Simulation summary

- CsKPO3F (Pnma, No. 62): r²SCAN electron effective mass 0.47 m0
- Hf2ZrS6 (C2/m, No. 12): GGA-PBEsol (remark: doubtful) electron effective mass 0.56 m0
- Ga4Al2P3N3 (C222, No. 21): AM05 electron effective mass 0.16 m0
- ilmenite-type LiTaO3 (R-3): GGA-PBEsol (remark: doubtful) electron effective mass 2.81 m0
- BaPbMoWO8 (I-4, No. 82): GGA-PBEsol electron effective mass 2.02 m0
- SnZnSe2 (R3m), sheet, 1 layer: PBE+D3(BJ) (remark: doubtful) electron effective mass 0.44 m0
- In2Ga3AlP6 (Pm): optB88-vdW electron effective mass 0.11 m0
- Mg4SnSiO8 (F-43m, No. 216): r²SCAN+D3(BJ) electron effective mass 0.36 m0
- Sb2Se3 (Pnma), sheet, 2 layers: PBE+D3(BJ) (remark: doubtful) electron effective mass 0.19 m0
- HfZrSiGeO8 (I-4m2, No. 119): RPBE electron effective mass 0.63 m0
- Hf2Sn2Te3SSe4 (P1): GGA-PBEsol electron effective mass 0.60 m0
- BaPbTiSnO6 (Pm): GGA-PBEsol electron effective mass 0.47 m0